Calculated properties

According to r2SCAN+rVV10, SbTe2Se6 (C2/m) has a ΔH_f of -0.06 eV per atom. At the r2SCAN level, ScPtAl (P6_3/mmc) shows a ΔH_f of -1.16 eV per atom. According to r2SCAN, NaY(SeO3)2 (Pna2_1) has a ΔH_f of -1.91 eV per atom. According to r2SCAN+rVV10, CdSb2 (I4122) has a ΔH_f of -0.04 eV per atom. According to r2SCAN, NiRh2S4 (Fd-3m) has a ΔH_f of -0.59 eV per atom. At the r2SCAN level, La3AuO (Pnma) shows a ΔH_f of -1.59 eV per atom. According to r2SCAN+rVV10, ThSbN (C2/m) has a ΔH_f of -1.49 eV per atom. According to r2SCAN, Ho5CuS4 (I4/m) has a ΔH_f of -1.86 eV per atom. According to r2SCAN, ternary skutterudite Ge3Ir2S3 (R-3) has a ΔH_f of -0.59 eV per atom. According to r2SCAN, Ca2Pd6P3 (P-62m) has a ΔH_f of -0.86 eV per atom. According to r2SCAN+rVV10, PbHgS (Cmme) has a ΔH_f of -0.40 eV per atom. According to r2SCAN, HfZrIr2 (Cmcm) has a ΔH_f of -1.04 eV per atom. According to r2SCAN+D4, AlGeTe3 (R-3) has a ΔH_f of -0.30 eV per atom. At the r2SCAN level, zavaritskite (BiOF) shows a ΔH_f of -1.94 eV per atom. At the r2SCAN level, Ti4O7 (P-1) shows a ΔH_f of -3.26 eV per atom. In the lab, it shows a formation enthalpy of -3.2078 eV/atom (single crystal, 298.15 K, 3rd law equilibria). According to r2SCAN+rVV10, Li2ZnSiSe4 (I-42m) has a ΔH_f of -0.95 eV per atom.